First-principles data

* Fm-3m LaTe(100) on P-4m2 AlInAs2(100) [zincblende (110)]: r2SCAN+rVV10 minimum interfacial distance 2.89 angstrom, interfacial dipole -1.73 eV